Simulation summary

* amorphous SiO2 at a free-OH density of 1.4 nm⁻², ligand transfer O* + SOF2 → O-SOF* + F*, which hands F to a top Si atom (originally bonded to 4 O), 1.45 nm² supercell: rev-vdW-DF2//r2SCAN+rVV10 (remark: not checked against measurements; one patch of a glass that a learned potential made; the site is in a strained three-membered ring; the surface is metastable, as it has a lower form) activation barrier (from the adsorbed state) 1.19 eV, transition-state energy (relative to the separated reactants) 0.79 eV, reverse barrier 2.42 eV, overall barrier (largest rise from any state to a later one) 1.19 eV
* H-terminated Ge(111) (one H per surface Ge atom), etch step (*Ge)GeHF2 + HF(g) + H2O(g) → *GeH + GeHF3(g) + H2O(g) (HF breaking the last Ge-Ge back bond, with H2O as the proton's relay), cell area 1.25 nm²: rev-vdW-DF2//r2SCAN+rVV10 (remark: r2SCAN+rVV10 missed its lab check on barriers; a lower path may exist) activation barrier (from the adsorbed state) 1.62 eV, transition-state energy (relative to the separated reactants) 0.73 eV, reverse barrier (from the adsorbed products) 0.93 eV
* β-Si3N4(0001) terminated with 6.0 NH2 and 6.0 NH groups per nm², reaction N-H* + N-ZnEt* → (N)2Zn* + C2H6 (later ligand exchange; following N-H* + ZnEt2 → N-ZnEt* + C2H6; the grafted Zn is bonded to one N and one NH2 of the surface), cell area 1.50 nm²: rev-vdW-DF2//r2SCAN+rVV10 (remark: r2SCAN+rVV10 missed its lab check on barriers; a lower path may exist; may be largely strain) activation barrier 1.68 eV, reverse barrier (from the adsorbed products) 1.26 eV
* bare Si(100)-p(2×2), buckled-dimer reconstruction, reaction MoO2Cl* → MoO2* + Cl* (further dissociation; following MoO2Cl2 → MoO2Cl* + Cl*; the grafted Mo is bonded to one Si of the surface), 1.18 nm² supercell: RPBE//r2SCAN+rVV10 (remark: not checked against measurements; a lower path may exist; a spin crossing wasn't calculated; its electronic state is in doubt; other bonds change too; the products lie above the transition state; the saddle covers only part of the step) activation barrier (largest rise from a minimum to a saddle) 1.33 eV